Calculated properties

When a neutral bismuth-on-tellurium antisite defect (Bi_Te) (next to 3 Bi and 3 Sb) in a sheet of BiSbTe3 (20-atom host supercell, chemical potentials taken from the elemental phases) is calculated with MACE-MPA-0 (machine-learned potential), the E_form is 1.00 eV. We ran SevenNet-l3i5 (machine-learned potential) on a neutral lanthanum-site vacancy (V_La) in tetragonal Ni2LaGe2 in No. 139 (25-atom host supercell, chemical potentials taken from the elemental phases) and found that its E_form is 3.77 eV.